Simulation summary

Compound; Symmetry; System; Functional; Remark; ⁴³Ca Fermi contact coupling [MHz]; Anisotropic ⁴³Ca hyperfine constant b (A∥ = a + 2b) [MHz]
AlN; -; complex of a Ca dopant on an Al site and a Zn dopant on an Al site, charge +1, spin 3/2, about Cs symmetry, nucleus: Ca with 5 N at 2.19 to 2.74 Å, part of the defect, 2.22 Å from the atom with the most spin; hybrid DFT (HSE06); "a state with opposed spins is lower; the ground state is unsure; the isotropic part lacks core polarization"; -22.3; 2.50
C-type Y₂O₃; -; complex of a Ca dopant on an Y site and an O vacancy, charge 0, spin 1/2, on the Y site with 6 O at a mean 2.28 Å, about C1 symmetry, nucleus: Ca with 5 O at 2.27 to 2.36 Å, part of the defect, 4.22 Å from the atom with the most spin; r2SCAN on HSE06 geometries; the isotropic part lacks core polarization; -20.9; -2.55
beta-Ga2O3; C2/m; Ca on Ga's site next to Zr on Ga's site, charge +1, spin 1/2, on the Ga site with 6 O at a mean 2.00 Å and the Ga site with 6 O at a mean 2.00 Å, about C1 symmetry, nucleus: Ca with 6 O at 2.15 to 2.31 Å, part of the defect, 2.29 Å from the atom with the most spin; PBEsol on HSE06 geometries; the isotropic part lacks core polarization; 2.17; -0.15
α-Al2O3; R-3c; Ca on Al's site, charge 0, spin 1/2, about C1 symmetry, nucleus: Ca with 6 O at 2.08 to 2.31 Å, part of the defect, 2.15 Å from the atom with the most spin; r2SCAN on HSE06 geometries; the isotropic part lacks core polarization; -9.06; -4.18